{"formula": "ZrGeSi(010) slab", "sg": "Fdd2", "case": "9.1 Å thick layer", "xc": "PBE", "work function Φ [eV]": 3.48}
{"formula": "HfZrCN(11-20) slab", "sg": "R3m", "case": "9.7 Å thick layer", "xc": "PBEsol", "mean nearest-neighbour distance [Å]": 2.191, "distance between the top and bottom atomic planes of the slab [Å]": 8.074, "smallest interatomic separation [Å]": 2.116}
{"formula": "IGZO", "sg": "Imma", "case": "neutral V_O (next to 1 Ga, 2 In and 1 Zn), supercell size: 28 atoms, reference: pure elements", "xc": "PBE", "remark": "doubtful: it includes the strain energy of another functional's geometry", "formation energy [eV]": 3.80}
{"formula": "RuMnO4", "sg": "Cmmm", "xc": "MACE-MPA-0 (machine-learned potential)", "bulk modulus B [GPa]": 104}
{"formula": "Zr4N4Cl3Br", "case": "two-dimensional crystal", "xc": "PBE", "reciprocal of the direction-averaged inverse hole effective mass [m_e]": 0.470}
{"formula": "InAlSb2", "sg": "P3m1", "xc": "r²SCAN", "a [Å]": 4.487, "c lattice constant [Å]": 7.402}
{"formula": "1T-rhodium ditelluride", "xc": "PBEsol", "a [Å]": 3.905, "c lattice constant [Å]": 5.278, "crystal density [g/cc]": 8.530, "mean nearest-neighbour distance [Å]": 2.634, "smallest interatomic separation [Å]": 2.634, "experimental value": "a = 3.92, c = 5.41 Å (CdI2 type, high-temperature form), density 8.26 g/cm³ (X-ray density)"}
{"formula": "RuRh3Al4", "sg": "Im-3m", "xc": "r²SCAN", "bulk modulus B [GPa]": 218}
{"formula": "Y2Si3N4O3(100) slab", "sg": "P-42_1m", "case": "3.8 Å thick layer", "xc": "PBEsol", "VBM depth below vacuum [eV]": 5.04}
{"formula": "TiW2(100) slab", "sg": "C2/m", "case": "11.8 Å thick layer", "xc": "r²SCAN", "remark": "doubtful: it includes the strain energy of another functional's geometry", "surface energy per unit area [J m-2]": 3.13}
{"formula": "NbMoCN", "sg": "P6_3mc", "xc": "PBE", "min. optical phonon freq. at Γ (imag. as negative) [cm-1]": 132.3}
{"formula": "InGa4AlN6", "sg": "Cm", "case": "C_N (site 3 of 4), substituted fraction x = 1/18", "xc": "HSEsol", "calculated maximum gap around the Fermi energy [eV]": 1.603, "calculated energy gap between occupied and unoccupied states [eV]": 0.000, "total spin moment per cell [μB]": 1, "maximum local spin moment [μB]": 0.315}
{"formula": "VMoN2", "sg": "P-3m1", "case": "(10-10) surface, 7.2 Å film", "xc": "PBE", "work function Φ [eV]": 4.42}
{"formula": "Cs2SrV4O12", "sg": "P4/mmm", "case": "neutral Vac_Cs, supercell size: 38 atoms, reference: pure elements", "xc": "LAK", "remark": "doubtful: it includes the strain energy of another functional's geometry", "formation energy [eV]": 6.10}
{"formula": "YSc5N6", "sg": "P2/m", "xc": "LDA", "remark": "doubtful: it includes the strain energy of another functional's geometry", "E_f [eV/atom]": -2.31}
{"formula": "MgAg(10-10) slab", "sg": "R-3m", "case": "5.2 Å thick layer", "xc": "LDA", "work function Φ [eV]": 4.01}
{"formula": "boron arsenide", "sg": "P6_3/mmc", "case": "two-dimensional crystal, 1L", "xc": "HSE03", "VBM depth below vacuum [eV]": 5.13}
{"formula": "Ti3Cr2N5", "sg": "R-3m", "xc": "MACE-MPA-0 (machine-learned potential)", "remark": "not the ground state", "GH [GPa]": 113.5, "VRH-averaged elastic modulus E [GPa]": 291.4, "elastic stiffness constant C11 [GPa]": 377.8, "elastic stiffness constant C12 [GPa]": 141.7, "elastic stiffness constant C13 [GPa]": 165.1, "elastic stiffness constant C33 [GPa]": 325.9}
{"formula": "AgCuAl2(110) slab", "sg": "P4mm", "case": "6.0 Å thick layer", "xc": "PBEsol", "calculated electronic band gap [eV]": 0.00}
{"formula": "zirconium mononitride", "sg": "P6_3/mmc", "case": "O_N, substituted fraction x = 1/18", "xc": "PBE", "a [Å]": 3.191, "c lattice constant [Å]": 5.505, "mean distance between the dopant and its 6 nearest neighbours [Å]": 2.336, "relative change in volume per atom [%]": 0.044}
{"formula": "CaBiS2F", "case": "two-dimensional crystal", "xc": "PBE", "a [Å]": 3.936, "mean nearest-neighbour distance [Å]": 2.527, "out-of-plane distance between the outermost atoms [Å]": 11.27, "mean nearest-neighbour (NN) distance of calcium for a coordination number of 4 [Å]": 2.380}
{"formula": "Y6InAlN8", "sg": "C2/m", "case": "C substituting for N (site 3 of 4), 6.25% C", "xc": "PBEsol", "total spin moment per cell [μB]": 1, "maximum local spin moment [μB]": 0.336}
{"formula": "titania(001) slab", "sg": "Pnma", "case": "9.1 Å thick layer", "xc": "MACE-MPA-0 (machine-learned potential)", "surface energy per unit area [J m-2]": 0.84, "experimental value": "TiO2 (rutile, P42/mnm): mean surface energy 2.2 J/m² (surface enthalpy)"}
{"formula": "Cu4Br3Cl", "sg": "P-43m", "xc": "PBEsol", "speed of sound (longitudinal, polycrystalline) [km/s]": 3.697, "shear sound speed (polycrystalline) [km/s]": 1.489, "ΘD (elastic) [K]": 182.1}
{"formula": "yttrium orthoaluminate(11-20) slab", "sg": "R-3c", "case": "8.0 Å thick layer", "xc": "RPBE", "remark": "doubtful: it includes the strain energy of another functional's geometry", "surface energy per unit area [J m-2]": 1.16}
{"formula": "Ba3Al2Si2", "sg": "Immm", "xc": "r²SCAN", "DOS within ~0.2 eV of EF [states/eV per atom]": 0.410}
{"formula": "MoP", "sg": "P-6m2", "case": "(11-20) surface, 9.6 Å film", "xc": "PBE", "DOS within ~0.2 eV of EF [states/eV per atom]": 0.879}
{"formula": "zinc gallate spinel", "case": "neutral V_O, 28-atom supercell", "xc": "PBE", "average displacement of first-nearest-neighbor atoms away from the defect site [Å]": -0.091, "maximum host-atom displacement [Å]": 0.341}
{"formula": "zincblende aluminum arsenide", "xc": "GW (G0W0@PBE)", "calculated electronic band gap [eV]": 1.99, "experimental value": "band gap 2.17 eV (indirect, approximate)"}
{"formula": "FeCo3PtNi3", "sg": "P4mm", "xc": "AM05", "DOS within ~0.4 eV of EF [states/eV per atom]": 1.134, "spin polarization near EF [%]": -59.21, "maximum local spin moment [μB]": 2.765}
{"formula": "TaWB2", "sg": "R-3m", "case": "neutral V_W, supercell size: 28 atoms, reference: pure elements", "xc": "PET-MAD-S 1.6 (machine-learned potential)", "formation energy [eV]": 4.38}
{"formula": "SbAsO4", "case": "Cl_O (site 3 of 3) in a sheet, substituted fraction x = 1/16", "xc": "HSE06@PBE", "remark": "doubtful", "conduction band minimum below the vacuum level [eV]": 4.52}